DFT results

Y2Zn2Pb (#127) | DFT (r2SCAN) | V/N 23.2 Å3/atom
Cd5SSe3Te (R3m), (11-20) surface, 8.6 Å film | hybrid DFT (HSE06) | calculated electronic band gap 2.16 eV
Ti2TaCo3 (#123), magnesium substitutional on titanium (Mg_Ti), 1/8 substitution | MS-PBEl (remark: doubtful: the cells may be in different spin or electronic states, so their differences needn't come from the stated change) | density of states N(E) averaged over approximately EF ± 0.4 eV 0.657 states/eV per atom | spin polarization P close to the Fermi level 22.32 % | total spin magnetic moment of the cell 9.736 μ_B | maximum spin magnetic moment on a single atom 1.160 μ_B
sodium tetrathiotantalate (#121) | WC | direction-averaged hole mass mh (harmonic mean) 3.229 mₑ
Y5Ge3 (#69) | DFT (r2SCAN) | a 11.00 Å | b-axis length 11.01 Å | c-axis lattice parameter 13.31 Å
Rb2ThAg2Se4 (C2/m), neutral Ag vacancy, 27-atom cell, from the pure elements | PET-OMat-S+D3(BJ) (machine-learned potential) | formation enthalpy 0.82 eV
Ca2Zn3InGa4 (#21), hafnium substitutional on calcium (Hf_Ca), 1/6 substitution | HSEsol | density of states N(E) averaged over approximately EF ± 0.4 eV 0.211 states/eV per atom
Hf3BSe3 (#11), (010) slab, 8.9 Å slab | hybrid DFT (HSE06) | workfunction 4.88 eV
gold oxychloride (#148), neutral oxygen monovacancy (V_O), vs. pure elements, 36 atoms/cell | DFT (PBEsol) | formation enthalpy 1.63 eV
Sr2PdZn (#160), neutral zinc-on-palladium antisite defect (Zn_Pd), vs. pure elements, 28 atoms/cell | DFT (r2SCAN) | formation enthalpy 1.13 eV
Ba4SeTe3 (#47), neutral barium monovacancy (V_Ba) (site 1 of 3), simulation box of 32 atoms | HSE12 (remark: doubtful) | total spin magnetic moment of the cell 2 μ_B
CoP2O7 (#5), neutral cobalt-on-phosphorus antisite defect (Co_P), simulation box of 30 atoms | DFT (r2SCAN) | total spin magnetic moment of the cell 9 μ_B | maximum spin magnetic moment on a single atom 2.460 μ_B